PBEsol predicts that Ag<sub>2</sub>BaGeSe<sub>4</sub> in I-42m has a mean density of states in a window of roughly ±0.4 eV centred on E<sub>F</sub> of 0.035 states/eV per atom. r²SCAN+SOC predicts that tantalum replacing tungsten (TaW) in B2 W<sub>0.5</sub>Mo<sub>0.5</sub> (1 in 16) has a mean density of states in a window of roughly ±0.4 eV centred on E<sub>F</sub> of 0.474 states/eV per atom. SOGGA gives ordered Sn<sub>0.3</sub>Ge<sub>0.7</sub> in Imm2 a mean density of states in a window of roughly ±0.4 eV centred on E<sub>F</sub> of 0.106 states/eV per atom. PBEsol predicts that NbTi<sub>5</sub>CN<sub>5</sub> in P3m1 has a mean density of states in a window of roughly ±0.4 eV centred on E<sub>F</sub> of 0.370 states/eV per atom. PBEsol predicts that Ga<sub>5</sub>NAs<sub>4</sub> in Imm2 has a mean density of states in a window of roughly ±0.4 eV centred on E<sub>F</sub> of 0.038 states/eV per atom. BEEF-vdW gives a neutral gold monovacancy (VAu) (next to 1 Ag and 6 Ba) in AgAu<sub>2</sub>PdBa<sub>6</sub> in R3 (30-atom cell) a mean density of states in a window of roughly ±0.4 eV centred on E<sub>F</sub> of 0.768 states/eV per atom. HSEsol predicts that Ti2In5 in P4/mbm has a mean density of states in a window of roughly ±0.4 eV centred on E<sub>F</sub> of 0.498 states/eV per atom. r²SCAN gives palladium replacing ruthenium (PdRu) (site 2 of 2) in Ru<sub>2</sub>Si in Pnma (1 in 16) a mean density of states in a window of roughly ±0.4 eV centred on E<sub>F</sub> of 0.716 states/eV per atom. LDA gives silver replacing rhodium (AgRh) (next to 6 Al and 3 U) in AlRhU in P-62m (1 in 9) a mean density of states in a window of roughly ±0.4 eV centred on E<sub>F</sub> of 1.847 states/eV per atom, an electron spin polarization in an energy window around E<sub>F</sub> of 51.25 %, a net μ<sub>spin</sub> per cell of 15.14 μB and a highest spin magnetic moment among all atomic sites of 1.589 μB. PBEsol gives Ag<sub>6</sub>Au<sub>8</sub>Pt in R-3 a mean density of states in a window of roughly ±0.4 eV centred on E<sub>F</sub> of 0.281 states/eV per atom. r²SCAN predicts that Sn<sub>4</sub>Ge<sub>3</sub> in P1 has a mean density of states in a window of roughly ±0.4 eV centred on E<sub>F</sub> of 0.084 states/eV per atom. PBEsol predicts that a neutral molybdenum monovacancy (VMo) (site 4 of 4) in Mo<sub>15</sub>Nb in Pm-3m (32-atom cell) has a mean density of states in a window of roughly ±0.4 eV centred on E<sub>F</sub> of 0.611 states/eV per atom. PBEsol predicts that Ni<sub>2</sub>WNbGe<sub>2</sub> in Pmn2<sub>1</sub> has a mean density of states in a window of roughly ±0.4 eV centred on E<sub>F</sub> of 0.514 states/eV per atom and an alloy formation enthalpy from the Pnma parent compounds NbNiGe and WNiGe of -10.96 meV/atom. HSE06 gives a neutral gallium monovacancy (VGa) (site 1 of 3) in Ga<sub>3</sub>ZnY<sub>4</sub> in Pmm2 (32-atom cell) a mean density of states in a window of roughly ±0.4 eV centred on E<sub>F</sub> of 0.704 states/eV per atom. HISS gives BiIn<sub>2</sub>S in Fddd a mean density of states in a window of roughly ±0.4 eV centred on E<sub>F</sub> of 0.248 states/eV per atom. PBEsol gives Ti12Zn11CoN4 in R-3m a mean density of states in a window of roughly ±0.4 eV centred on E<sub>F</sub> of 0.727 states/eV per atom. r²SCAN+D3(BJ) gives a neutral indium monovacancy (VIn) in InTi<sub>3</sub>N<sub>2</sub> in P6<sub>3</sub>/mmc (48-atom cell) a mean density of states in a window of roughly ±0.4 eV centred on E<sub>F</sub> of 0.545 states/eV per atom. r²SCAN+SOC predicts that a neutral hydrogen interstitial defect (H<sub>i</sub>) in Cu<sub>6</sub>NiRh in P4/mmm (32-atom cell) has a mean density of states in a window of roughly ±0.4 eV centred on E<sub>F</sub> of 0.693 states/eV per atom. HSE06 gives a neutral titanium monovacancy (VTi) in AlZnTi<sub>2</sub> in P4/mmm (32-atom cell) a mean density of states in a window of roughly ±0.4 eV centred on E<sub>F</sub> of 0.633 states/eV per atom. PBEsol predicts that PdAsS in P2<sub>1</sub>3 has a mean density of states in a window of roughly ±0.4 eV centred on E<sub>F</sub> of 0.444 states/eV per atom. HSE06 predicts that Hf substituting for Ti in MgTiCu4In2 in P4/mmm (1 in 4) has a mean density of states in a window of roughly ±0.4 eV centred on E<sub>F</sub> of 0.271 states/eV per atom. SOGGA predicts that PtNi<sub>3</sub>La<sub>2</sub>Ge<sub>4</sub> in C222 has a mean density of states in a window of roughly ±0.4 eV centred on E<sub>F</sub> of 0.622 states/eV per atom. optB88-vdW gives In substituting for Mn in B2 NiMn in Pm-3m (1 in 16) a mean density of states in a window of roughly ±0.4 eV centred on E<sub>F</sub> of 0.777 states/eV per atom, an electron spin polarization in an energy window around E<sub>F</sub> of -43.42 %, a net μ<sub>spin</sub> per cell of 64.65 μB and a highest spin magnetic moment among all atomic sites of 3.497 μB. r²SCAN gives Bi<sub>3</sub>Sn<sub>3</sub>Cu<sub>5</sub>Au in P3m1 a mean density of states in a window of roughly ±0.4 eV centred on E<sub>F</sub> of 0.383 states/eV per atom. PBEsol gives Ru substituting for Fe in SrFe2In3 in Cmcm (1 in 8) (remark: not the ground state) a mean density of states in a window of roughly ±0.4 eV centred on E<sub>F</sub> of 0.838 states/eV per atom, an electron spin polarization in an energy window around E<sub>F</sub> of -40.64 %, a net μ<sub>spin</sub> per cell of 14.92 μB and a highest spin magnetic moment among all atomic sites of 2.310 μB. PBEsol gives a neutral cobalt monovacancy (VCo) in Ga<sub>5</sub>Co in I4/mcm (24-atom cell) a mean density of states in a window of roughly ±0.4 eV centred on E<sub>F</sub> of 0.364 states/eV per atom. MGGAC gives Ga substituting for Co in C15 TiCo2 in Fd-3m (25% Ga) (remark: doubtful: the average over energy may be far from the value at the Fermi level itself, and can even change the other way) a mean density of states in a window of roughly ±0.4 eV centred on E<sub>F</sub> of 1.100 states/eV per atom. r²SCAN+SOC predicts that a neutral zinc monovacancy (VZn) (4-fold site) in Zn<sub>3</sub>Zr<sub>2</sub> in P4/mbm (30-atom cell) has a mean density of states in a window of roughly ±0.4 eV centred on E<sub>F</sub> of 0.485 states/eV per atom. v2-sregTM gives arsenic replacing antimony (AsSb) in Ti<sub>2</sub>SbS in R3m (1 in 16) a mean density of states in a window of roughly ±0.4 eV centred on E<sub>F</sub> of 0.711 states/eV per atom. r²SCAN gives Cu4Sn3Pb5 in P-43m (remark: doubtful) a mean density of states in a window of roughly ±0.4 eV centred on E<sub>F</sub> of 0.561 states/eV per atom and an alloy formation enthalpy from the Fm-3m parent compounds CuSn<sub>2</sub> and CuPb<sub>2</sub> of 14.44 meV/atom. r²SCAN gives PdPtBa<sub>4</sub>Br<sub>2</sub> in P2/m a mean density of states in a window of roughly ±0.4 eV centred on E<sub>F</sub> of 0.527 states/eV per atom. r²SCAN+D3(BJ) gives zinc replacing gold (ZnAu) (site 4 of 5) in Au<sub>5</sub>Sr<sub>4</sub>Ge<sub>3</sub> in Cm (1 in 15) a mean density of states in a window of roughly ±0.4 eV centred on E<sub>F</sub> of 0.302 states/eV per atom.